Calculated properties

compound, case, functional, remark, isotropic HFCC for ¹³C [MHz], b(¹³C) (where A∥ = a + 2b) [MHz], Voronoi spin population of the atom [electrons]
4H-silicon carbide, "H at an interstitial site, 4H polytype, charge 0, spin 1/2, about C3v symmetry, nucleus: C with 4 Si at 1.88 to 1.91 Å and 1 H at 2.09 Å, 2.09 Å from the atom with the most spin, mean of 3 alike", PBEsol on HSE06 geometries, this charge is never the stable one, 18.1, 4.19, 0.040